Calculated properties

With LDA, we obtain for ordered K0.5Li0.5TaO3 in Pmm2 (remark: doubtful: it includes the strain energy of another functional's geometry) a formation energy of -3.03 eV per atom.
With PET-MAD-S 1.6 (machine-learned potential), we obtain for AgZnAu10 in C2/m a formation energy of -0.05 eV per atom.
Calculations on ScBaSe2 in R-3m with vdW-DF3-opt2 yield a formation energy of -1.84 eV per atom.
Calculations on AuK3Rb2O2Te in Pmm2 with SCAN+rVV10 yield a formation energy of -1.23 eV per atom.
With PBEsol, we obtain for Al2GaLuS6 in R3m a formation energy of -1.20 eV per atom.
Calculations on ordered ZnS0.8Se0.2 in I-4 with r2SCAN yield a formation energy of -0.96 eV per atom.
Calculations on Sc2Ba2P2O in I4/mmm with SevenNet-l3i5 (machine-learned potential) yield a formation energy of -1.77 eV per atom.
Calculations on InK2Cl5 in C2 with r2SCAN+D4 yield a formation energy of -1.86 eV per atom.
Calculations on SrRa2S3 in Immm with r2SCAN+rVV10 yield a formation energy of -2.38 eV per atom.
Calculations on Ga2Al2PAs3 in Amm2 with LDA yield a formation energy of -0.44 eV per atom.
Calculations on Cu2BeGeS4 in I-42m with PET-OMAD-S (machine-learned potential) yield a formation energy of -0.54 eV per atom.
With PBEsol, we obtain for ZrSiO4 in F-43m a formation energy of -3.05 eV per atom. Measurements on ZrSiO4 (zircon, I41/amd) find a formation enthalpy of -2033.4 kJ/mol.
With r2SCAN, we obtain for PbAg2Se2Te in Cmc21 a formation energy of -0.15 eV per atom.
Calculations on PtMo3Nb4 in Pmmm with LDA (remark: doubtful: it includes the strain energy of another functional's geometry) yield a formation energy of -0.21 eV per atom.
With HSE06, we obtain for SnHf2N in R3m a formation energy of -1.04 eV per atom.
With PBEsol, we obtain for Li2HgSnTeSe3 in Cm a formation energy of -0.61 eV per atom.
Calculations on HfAlC2 in P4/mmm with RPA@r2SCAN yield a formation energy of -0.15 eV per atom.
Calculations on WRb3S4 in I-43m with PET-MAD-S 1.6 (machine-learned potential) yield a formation energy of -1.17 eV per atom.
Calculations on Heusler InPd2Sc with r2SCAN yield a formation energy of -0.90 eV per atom.
Calculations on PbCdLa2O4Br2 in Amm2 with rSCAN (remark: doubtful: it includes the strain energy of another functional's geometry) yield a formation energy of -2.46 eV per atom.
With PBEsol, we obtain for Li2KPS4 in I-42m a formation energy of -1.01 eV per atom.
Calculations on AlZnIrTi in F-43m with PBEsol yield a formation energy of -0.67 eV per atom.
With MS0, we obtain for AgAsCO in P21/m (remark: doubtful: it includes the strain energy of another functional's geometry) a formation energy of 0.00 eV per atom.
Calculations on InAuTi in F-43m with LDA yield a formation energy of -0.38 eV per atom.
With r2SCAN, we obtain for Cu2Nb in I4/mmm a formation energy of 0.07 eV per atom.
Calculations on HfNb2TaC4 in P2/m with PBEsol yield a formation energy of -0.75 eV per atom.
With TPSS, we obtain for zircon-type ScVO4 in I41/amd (remark: doubtful: it includes the strain energy of another functional's geometry) a formation energy of -2.86 eV per atom.
Calculations on CaCdBi in I4/mmm with BEEF-vdW yield a formation energy of -0.47 eV per atom.
Calculations on AgCu2Sn2 in P-6m2 with PET-OMat-S (machine-learned potential) yield a formation energy of 0.18 eV per atom.
With HSE06, we obtain for BiPd3 in Pmmn a formation energy of -0.44 eV per atom.
With SevenNet-l3i5 (machine-learned potential), we obtain for ordered Sc0.5Ga0.25Al0.25N in P3m1 a formation energy of -1.26 eV per atom.
Calculations on LaInGaAl2 in Cmcm with rev-vdW-DF2 yield a formation energy of -0.38 eV per atom.